GaI4In2Na in P2/m, monoclinic was studied in PBEsol, where its lattice constant a equals 8.059 Å, its lattice constant b equals 4.647 Å and its lattice constant c equals 8.197 Å.
NaCu2H2Se2O10 in C2/m was studied in LDA, where its calculated widest gap near the Fermi level equals 1.401 eV and its calculated gap between filled and empty levels equals 0.000 eV.
a (010)-oriented HgS2Zn surface in Pmn2_1, orthorhombic (film 8.0 angstroms in thickness) was studied in MS1 (remark: doubtful: it includes the strain energy of another functional's geometry), where its surface energy equals 0.19 J/m2.
Within r²SCAN, a (311)-oriented AlY3 surface in Pm-3m, cubic (film 8.5 angstroms in thickness) is found to have a density of states within about 0.2 eV of the Fermi level of 1.256 states/eV per atom.
Within HSE06, a (100)-oriented H3NaO3Zn surface in P4_2bc, tetragonal (film 10.7 angstroms in thickness) is found to have a calculated smallest direct gap of 4.396 eV.
A 2D form of Cl2PRh in P3m1, trigonal (2-layer stack) was studied in HLE17 (remark: doubtful), where its ionization potential equals 8.95 eV.
Within PBEsol, As substituting for Sb in Cu3SbSe4 in I-42m, tetragonal (1 out of 4) is found to have a substitution energy of 0.27 eV.
Within HSE06, a (11-20)-oriented Lu2O2Se surface in P-3m1, trigonal (film 5.6 angstroms in thickness) is found to have a calculated band gap of 2.52 eV.
Within AM05, a neutral Li vacancy in KLi2NaS2 in P4mm, tetragonal (24-atom cell, chemical potentials of the pure elements) (remark: doubtful: it includes the strain energy of another functional's geometry) is found to have a formation energy of 3.19 eV.
Within r²SCAN, a (110)-oriented CuHfS3Tl surface in Cmcm, orthorhombic (film 7.1 angstroms in thickness) is found to have a calculated smallest direct gap of 1.646 eV.
A neutral O vacancy in BiKLi6O6 in R-3m, rhombohedral (28-atom cell, chemical potentials of the pure elements) was studied in HSE06 (remark: doubtful: it includes the strain energy of another functional's geometry), where its formation energy equals 3.30 eV.
Within HSE06, the (001) surface of K2Pd3Te4 in Fmmm (6.7 Å film) is found to have a mean distance to the nearest neighbour of 2.892 Å, a distance between the film's outermost nuclei of 3.831 Å and a shortest distance between two atoms of 2.624 Å.
The (100) surface of CaBiS2Cl in C2/m (19.7 Å film) was studied in WC, where its calculated band gap equals 1.20 eV.
Within r²SCAN+rVV10, Sc substituting for Fe in FeSi2 in P4/mmm (1 in 8) (remark: doubtful) is found to have a substitution energy of 2.43 eV.
Within r²SCAN+D3(BJ), As substituting for Se in MoS3SeTa in R3m, rhombohedral (1 out of 4) is found to have a substitution energy of 1.55 eV.
C3MoTi2 in Pnma, orthorhombic was studied in PET-OMat-S (machine-learned potential), where its formation energy equals -0.63 eV/atom.